Within r²SCAN, ordered AlP0.5Sb0.5 in #156 is found to have a wavenumber of the lowest-lying optical phonon at the Brillouin zone centre (negative if imaginary) of 76.17 cm-1.
Within MACE-MPA-0 (machine-learned potential), Sc2In3Ga3O12 in #146 is found to have a wavenumber of the lowest-lying optical phonon at the Brillouin zone centre (negative if imaginary) of 99.67 cm-1.
tetraiodogermane in #215 was studied in DFT-LDA, where its wavenumber of the lowest-lying optical phonon at the Brillouin zone centre (negative if imaginary) equals 40.78 cm-1.
PtFe5 in #65 was studied in EAM (force field), where its wavenumber of the lowest-lying optical phonon at the Brillouin zone centre (negative if imaginary) equals 107.4 cm-1.
Within MACE-MPA-0+D3(BJ) (machine-learned potential), Hg2ZnSTe2 in P3m1 is found to have a wavenumber of the lowest-lying optical phonon at the Brillouin zone centre (negative if imaginary) of 14.68 cm-1.
CaHfRu4Ge4 in #12 was studied in MACE-MPA-0 (machine-learned potential), where its wavenumber of the lowest-lying optical phonon at the Brillouin zone centre (negative if imaginary) equals -36.35 cm-1.
Within GFN1-xTB (tight binding), ordered In0.5Ga0.5N in #156 (+2% biaxial strain in the (0001) plane) is found to have a wavenumber of the lowest-lying optical phonon at the Brillouin zone centre (negative if imaginary) of 78.69 cm-1.
Within DFT-LDA, Si5CGe4 in Imm2 is found to have a wavenumber of the lowest-lying optical phonon at the Brillouin zone centre (negative if imaginary) of 74.70 cm-1.
Within PET-MAD-S 1.6+D3(BJ) (machine-learned potential), Al3AsSb2 in #156 (+3% biaxial strain in the (11-20) plane) is found to have a wavenumber of the lowest-lying optical phonon at the Brillouin zone centre (negative if imaginary) of 50.33 cm-1.
Within r²SCAN, ScInN2 in R-3m (+3% biaxial strain in the (11-20) plane) is found to have a wavenumber of the lowest-lying optical phonon at the Brillouin zone centre (negative if imaginary) of 104.1 cm-1.
Within MACE-MPA-0 (machine-learned potential), Ti2CoNi3Si6 in #38 (remark: doubtful: it relaxed to a cell whose proportions differ from the given one's by over 8%) is found to have a wavenumber of the lowest-lying optical phonon at the Brillouin zone centre (negative if imaginary) of 66.21 cm-1.
Within GFN1-xTB (tight binding), In2Ga3P4As in #44 is found to have a wavenumber of the lowest-lying optical phonon at the Brillouin zone centre (negative if imaginary) of 49.22 cm-1.
Within GGA-PBEsol, SbBN2 in P3m1 is found to have a wavenumber of the lowest-lying optical phonon at the Brillouin zone centre (negative if imaginary) of 162.4 cm-1.
Ni3Au in #166 was studied in SevenNet-l3i5 (machine-learned potential), where its wavenumber of the lowest-lying optical phonon at the Brillouin zone centre (negative if imaginary) equals 63.71 cm-1.
Fe2CoCu in #47 was studied in MACE-MPA-0 (machine-learned potential), where its wavenumber of the lowest-lying optical phonon at the Brillouin zone centre (negative if imaginary) equals 101.2 cm-1.
L12 TiCo3 was studied in MACE-MPA-0 (machine-learned potential), where its wavenumber of the lowest-lying optical phonon at the Brillouin zone centre (negative if imaginary) equals 155.5 cm-1.
L10 PdNi in P4/mmm was studied in PET-OMat-S (machine-learned potential), where its wavenumber of the lowest-lying optical phonon at the Brillouin zone centre (negative if imaginary) equals 180.9 cm-1.
Within r²SCAN, ZrTaC2 in #166 is found to have a wavenumber of the lowest-lying optical phonon at the Brillouin zone centre (negative if imaginary) of 143.3 cm-1.
Within PBEsol+U, tetragonal perovskite lead(II) titanate (+1.5% biaxial strain in the (100) plane) is found to have a wavenumber of the lowest-lying optical phonon at the Brillouin zone centre (negative if imaginary) of 52.69 cm-1.
CdPbS2 in #123 (at 4 GPa) was studied in PET-MAD-S 1.6 (machine-learned potential), where its wavenumber of the lowest-lying optical phonon at the Brillouin zone centre (negative if imaginary) equals 43.39 cm-1.
FeAg in #123 was studied in EAM (force field), where its wavenumber of the lowest-lying optical phonon at the Brillouin zone centre (negative if imaginary) equals 154.7 cm-1.
Within AM05, digold sulfide in #224 (at 1.5 GPa) is found to have a wavenumber of the lowest-lying optical phonon at the Brillouin zone centre (negative if imaginary) of 19.36 cm-1.
Zn2HfSnO6 in #14 was studied in MACE-MPA-0 (machine-learned potential), where its wavenumber of the lowest-lying optical phonon at the Brillouin zone centre (negative if imaginary) equals 19.05 cm-1.
Cd3Ag2Cu7 in P-4m2 was studied in PET-OMat-S (machine-learned potential), where its wavenumber of the lowest-lying optical phonon at the Brillouin zone centre (negative if imaginary) equals 56.15 cm-1.
LiBiO2 in #99 was studied in rev-vdW-DF2, where its wavenumber of the lowest-lying optical phonon at the Brillouin zone centre (negative if imaginary) equals 216.2 cm-1.
GeC3O8 in #5 was studied in SevenNet-l3i5+D3(BJ) (machine-learned potential), where its wavenumber of the lowest-lying optical phonon at the Brillouin zone centre (negative if imaginary) equals 114.5 cm-1.
ZrSi3Ge4 in #156 was studied in PET-OMat-S (machine-learned potential), where its wavenumber of the lowest-lying optical phonon at the Brillouin zone centre (negative if imaginary) equals -26.91 cm-1.
Within SevenNet-l3i5 (machine-learned potential), Mg6FeNiO8 in #225 (remark: not the ground state) is found to have a wavenumber of the lowest-lying optical phonon at the Brillouin zone centre (negative if imaginary) of -118.9 cm-1.
A sheet of MoS2 (+1.2% biaxial strain in its plane) was studied in REBO (force field), where its wavenumber of the lowest-lying optical phonon at the Brillouin zone centre (negative if imaginary) equals 281.8 cm-1.
LaCu2 in #191 (at 3 GPa) was studied in GGA-PBEsol, where its wavenumber of the lowest-lying optical phonon at the Brillouin zone centre (negative if imaginary) equals 141.1 cm-1.
Within GGA-PBEsol, InPS4 in I-4 (-1.5% biaxial strain in the (100) plane) is found to have a wavenumber of the lowest-lying optical phonon at the Brillouin zone centre (negative if imaginary) of 79.66 cm-1, an average high-frequency dielectric constant of 6.148 and a n_avg (long-wavelength limit, mean over directions) of 2.480. As measured, unstrained InPS4 (I-4) has a refractive index of 2.4518 (at 577 nm, along c).
Within MACE-MPA-0 (machine-learned potential), NaCuI2O6 in #7 is found to have a wavenumber of the lowest-lying optical phonon at the Brillouin zone centre (negative if imaginary) of 30.93 cm-1.